First-principles data

* α-cristobalite SiO2(101) with 4.9 single silanols per nm², band of the bend of OH bonded to Si (the lower in wavenumber of 2 such; one mode per cell) at the reacting site after the step O-SiH2I* + H2O → O-SiH2(OH)* + HI (earlier: SiH2I2 binds at O-H and loses I as HI), 1.6 nm² cell: r2SCAN+rVV10 (remark: such values missed their lab check in r2SCAN+rVV10; the product may have lower forms) harmonic wavenumber 1034 cm⁻¹, harmonic frequency with H replaced by D 782 cm⁻¹